Calculated properties

optB88-vdW//rev-vdW-DF2 run on Ru(EtCp)(dmpd) adsorbed on Ru(0001) precovered with 5.0 H per nm², 1.59 nm² cell, dmpd: 2,4-dimethylpentadienyl (remark: the same calculation in rev-vdW-DF2 missed its lab check on clean surfaces; the search may have missed a lower arrangement of the layer) finished: chemisorption or physisorption energy (negative if bound) = -1.45 eV, adsorption energy difference from the bare surface (positive if weaker) = 0.04 eV
HSE06-D3//r2SCAN+rVV10 run on TaCl5 on the (0001) face of low-quartz SiO2 bearing 9.7 geminal silanol groups per nm², coverage 0.70 per nm², intact (remark: the same calculation in r2SCAN+rVV10 missed its lab check) finished: E_slab+ads − E_slab − E_ads,free = -1.04 eV